Simulation summary

| crystal | symmetry | theory | result | experimental value |
|---|---|---|---|---|
| orthorhombic TlPtCs | Pnma, orthorhombic | r²SCAN | formation energy from the elements -0.16 eV/atom | - |
| monoclinic CrBe2F6 | P21/c, monoclinic | r2SCAN+U+rVV10 | formation energy from the elements -3.19 eV/atom | - |
| monoclinic PbSrO2 | Cc, monoclinic | r2SCAN+rVV10 | formation energy from the elements -2.14 eV/atom | - |
| hexagonal Sn3PtRh2Zr3 | P-62m, hexagonal | r²SCAN | atomic volume 19.4 Å³/atom | - |
| tetragonal Co3MnN | P4/mmm, tetragonal | r²SCAN | crystal density 7.60 g cm⁻³; energy relative to the most stable decomposition products 174 meV per atom; E_coh 4.50 eV/atom; electronic density of states at the Fermi level N(EF) 0.66 per eV per atom | - |
| monoclinic NiO2H | Cm, monoclinic | r2SCAN+U+rVV10 | crystal density 4.71 g cm⁻³; energy relative to the most stable decomposition products 45 meV per atom | NiO2H (β): density = 4.62 g/cm³ (powder, X-ray diffraction) |
| orthorhombic RhLiSi | Pnma, orthorhombic | r²SCAN | formation energy from the elements -0.71 eV/atom | - |
| tetragonal MnB2O4 | I-4, tetragonal | r2SCAN+U | formation energy from the elements -2.49 eV/atom | - |